DFT results

Task: estimate the HSE06 on r²SCAN geometries result for an In atom (bonded to 6 O at 2.16 to 2.29 Å) in a-In–Ga–Zn–O with cation ratio In:Ga:Zn = 2:3:1 (quenched structure 5, no defects) (remark: such values missed their lab check, which had only other elements; a learned potential made the glass).
Answer: QCC C_Q for In-115 122 MHz

Q: What does r2SCAN give for an In atom (bonded to 4 O at 2.01 to 2.10 Å) in amorphous In-Ga-Zn oxide (In:Ga:Zn = 4:1:1) (defect-free, quenched sample 7) (remark: such values missed their lab check, which had only other elements; a learned potential made the glass)?
A: The QCC C_Q for In-115 is 210 MHz and the electric-field-gradient (EFG) asymmetry η is 0.89.

Q: What does r2SCAN give for an In atom (bonded to 6 O at 2.12 to 2.26 Å) in amorphous In-Zn-O with In:Zn = 2:1 (quenched structure 4, no defects) (remark: such values missed their lab check, which had only other elements; a learned potential made the glass)?
A: The QCC C_Q for In-115 is 125 MHz and the electric-field-gradient (EFG) asymmetry η is 0.33.

Task: estimate the HSE06 on r²SCAN geometries result for an In atom (neighbours O at 2.01, 2.04, 2.09 and 2.19 Å; nearest metal In at 3.25 Å; 2.42 Å from the defect) at an O vacancy (charge +2; the missing O was bonded to 3 In; nearest metals In at 2.3 Å, In at 2.4 Å, In at 2.4 Å, In at 3.2 Å and In at 3.5 Å) in amorphous In-Zn-O with In:Zn = 5:1 (remark: such values missed their lab check, which had only other elements; a learned potential made the glass).
Answer: QCC C_Q for In-115 347 MHz and electric-field-gradient (EFG) asymmetry η 0.78